crystal; space group; case; method; result
C₂₀H₁₂As₄S₄; C2/c, no. 15; -; vdW-DF2; average volume per atom 15 A^3/atom
Fe5PtPdNi; Imma; -; EAM (force field); "transverse wave speed c_T in a polycrystalline solid 2.000 km/s; Debye temperature from elastic constants 291.6 K"
reidite (zirconium orthosilicate); -; -; r2SCAN meta-GGA; calculated minimum direct band gap 4.814 eV
Lu₂NO; P4/mmm, no. 123; -; SevenNet-l3i5 (machine-learned potential); average volume per atom 13 A^3/atom
Ta-Sn compound Ta₅Sn; Cmmm, no. 65; -; PET-MAD-S 1.6 (machine-learned potential); average volume per atom 18 A^3/atom
Ti-Co compound TiCo; Pm-3m, no. 221; ε_biax = +2% in the (110) plane; PBEsol+DMFT; "largest paramagnetic-state d-shell local moment at long times 0.430 μB; maximum short-time (τ = 0) d-shell moment 1.625 μB; quasiparticle mass enhancement factor m*/m_b 1.611"
gadolinium manganese oxide (Gd₂Mn₂O₇); C2/m, no. 12; ε_[100] = -3.6%, uniaxial; PBEsol+SOC; net spin moment 1.8 μ_B/atom
Co2Cu3In5; P3m1; at 16 GPa; MS-B86bl; net spin moment 0.2 μ_B/atom